First-principles data

compound & system & theory & remark & log10[uptake rate on W(110) / uptake rate on SiO$_{2}$] at 150 °C \\
\hline
W(110) (clean) vs. a-SiO$_{2}$ (4.1 OH nm⁻²) & initial uptake of methoxo(methyl)bis(methylcyclopentadienyl)hafnium after the inhibitor acetylacetone (enol) (100 Pa; a layer with a one-molecule gap in each cell wherever it stays), partial pressure of the precursor: 10 Pa & transition-state theory on r2SCAN+rVV10 (no better than guessing on published processes) & this method missed its lab check on sticking probabilities; first steps on ideal surfaces, not a film's selectivity; one patch of a glass that a learned potential made; the reference surface relaxed to a lower form; the slab has a lower form; this approach missed its lab check on selectivity; uptake on W(110) may be too low & 0.1 \\